LiAgPb2Cl6 (space group R3) was studied in MS1 (remark: doubtful), where its mh* (harmonic average over directions) equals 6.261 m_e.
B6As5Sb (space group Cm) (+1% biaxial strain in the (001) plane) was studied in GLLB-SC, where its mh* (harmonic average over directions) equals 0.233 m_e.